Calculated properties

a 5-layer stack of WS2 in AbA CaC BcB AbA BaB stacking, sites lettered from the bottom, anions in capitals by r2SCAN+rVV10 (remark: not checked against measurements) -> V_5 − V_4 (mean electrostatic potential at each layer's atoms, layers numbered from the bottom) -7.2 mV, Δne transferred upwards from layer 4 to layer 5 0.10 ×10¹² cm⁻²
oxygen vacancy with incorporated nitrogen near the interface of amorphous SiO2 on amorphous InGaZnO4, model 2, within non-crystalline InGaZnO4, 1.3 Å from interface no. 2 by HISS (remark: one site in one model; includes a wider rearrangement of the stack; the same calculation in HSE06 missed its lab check) -> Et − Ev (+3/+2), a-InGaZnO4 2.05 eV